First-principles data

r²SCAN run on (10-10)-oriented MnK2GeF6 surface (space group No. 148), 7.0 Å thick film finished: magnetic moment per atom = 0.50 μB/atom
HSE06 run on (100)-oriented MnMg3O4 surface (space group No. 139), 4.3 Å thick film (remark: not the ground state) finished: magnetic moment per atom = 0.62 μB/atom